{"formula": "fluorine-terminated m-HfO2(001) with a bridging F density of 7.6 nm⁻²", "case": "surface Hf atom (bonded to 4 O and 2 F, and to O of the adsorbate; 1.1 Å below the adsorbate-free surface's top heavy atom) beside intact adsorbed CO2, 0.95 nm⁻² coverage", "xc": "r2SCAN ΔSCF on r2SCAN+rVV10 geometries", "remark": "its lab check passed, but had no case like this; one of several forms of this termination; the surface is metastable, as it has a lower form; less sure for a transition metal in a compound", "Hf 4f7/2 core-level shift with respect to the substrate line [eV]": 0.23, "ΔBE_initial(Hf 4f7/2) vs. substrate peak [eV]": -0.08, "core-hole screening contribution to the Hf 4f7/2 BE shift relative to the substrate signal [eV]": 0.31}